formula, space group, theory, remark, result
ScFeAl5, P4/mmm, r²SCAN, "metallic, and in good metals electrons carry most of the heat", B/G 1.31; longitudinal speed of sound 7.57 km/s; shear wave velocity 4.65 km/s; Debye sound velocity v_D 5.13 km/s; θ_D 603 K; glass limit of κ_lat 1.5 W/m-K
La4ScTe5, R-3m, r2SCAN+rVV10, -, calculated band gap E_g 0.00 eV
PdIr5S8, F-43m, r²SCAN, -, 11 component of the elastic stiffness tensor in Voigt notation 185 GPa; 12 component of the elastic stiffness tensor in Voigt notation 134 GPa; 44 component of the elastic stiffness tensor in Voigt notation 36.4 GPa
Ra3PoSe2, P-3m1, r2SCAN+rVV10, -, m_n* parallel to the (001) plane 0.42 m_0; electron effective mass along the c axis 0.44 m_0
SrCaMnS3, Cmcm, r²SCAN, -, m_h* along c 1.6 m_0; hole effective mass along [010] 5.7 m_0; m_h* along a 31 m_0
CuTeSe3, P-1, HSE06, -, calculated band gap including spin-orbit coupling 0.00 eV
NaLiCuBr3, P2_1/m, r²SCAN, -, ΔE(VB1–VB2) 0.17 eV
YNi2Tl, Pmma, r²SCAN, -, volume 17.9 Å³/atom
NbV2W, Fm-3m, r²SCAN, -, volume 15.0 Å³/atom
HgScNpO6, P312, r²SCAN, -, d_NN(Np–O) 2.01 Å; d_NN(Sc–O) 2.10 Å; d_NN(Hg–O) 2.39 Å
CsCaVS4, P2_1/m, r2SCAN+rVV10, -, E_hull 0.0 meV atom⁻¹; cohesive energy of the solid 4.46 eV/atom; mass density 3.04 g cm⁻³
BaAgF4, I4/mcm, r²SCAN, -, Néel temperature 5.9 K; MFA critical temperature T_c 7.4 K; paramagnetic Curie–Weiss temperature -7.3 K; bandwidth of the spin-wave dispersion 5.3 meV; largest spin-wave velocity 3.3 km/s; spin-wave velocity along the slowest direction 1.6 km/s
Yb4Mg3H14, P-62m, r2SCAN shifted to the HSE06 gap + SOC, -, "calculated onset energy in excess of the band gap E_g 0.02 eV; photon energy hν at the 10 per micron onset of direct absorption 2.07 eV; α_dir(589 nm) 13 per μm; ideal solar cell efficiency η (thickness L = 0.5 μm, direct absorption) 21.5 %"
KPbPuCl6, P42nm, r2SCAN+rVV10, -, site-resolved magnetic moment (Pu) 4.71 μ_B
vacancy-ordered double perovskite Rb2TeCl6, -, r2SCAN+rVV10, -, B/G 1.88; longitudinal speed of sound 3.07 km/s; shear wave velocity 1.71 km/s; Debye sound velocity v_D 1.90 km/s; θ_D 184 K; glass limit of κ_lat 0.38 W/m-K
TlGaUBr6, P-31c, r2SCAN+U, -, EFG V_zz (Tl) 1.73 ×10²¹ V/m²; thallium electric field gradient (EFG) asymmetry parameter 0.00; EFG V_zz (Ga) 0.50 ×10²¹ V/m²; gallium electric field gradient (EFG) asymmetry parameter 0.00; magnitude of C_Q(Ga) 2.05 MHz; highest nuclear quadrupole resonance frequency of gallium 1.03 MHz